Computed values

According to optB88-vdW, orthorhombic Cs3KRb2S6 (Imm2) has an electron band mass of 0.66 m_e.

According to WC, the point defect Ga_{Al}^0 (site 1 of 2) in monoclinic Ga2Al2B3P7 (Cm) (42-atom cell) has a calculated largest energy gap near the Fermi level of 0.481 eV and a calculated energy gap between occupied and unoccupied states of 0.481 eV.